DFT results

- Ta2Ni4O9 (P-3c1): r2SCAN+U shifted to the HSE06 gap refractive index perpendicular to the c axis at 589 nm 2.19, nc(589 nm) 2.13
- CrFeMnO4 (P4122): r2SCAN+U shifted to the HSE06 gap refractive index perpendicular to the c axis at 589 nm 2.37, nc(589 nm) 2.39
- VTl2RbBr6 (R-3): r2SCAN+U+rVV10 shifted to the HSE06 gap refractive index perpendicular to the c axis at 589 nm 2.01, nc(589 nm) 2.05
- Bi3AsO7 (C2221): r2SCAN shifted to the HSE06 gap refractive index at 589 nm for light polarized along a 2.48, nb(589 nm) 2.53, nc(589 nm) 2.52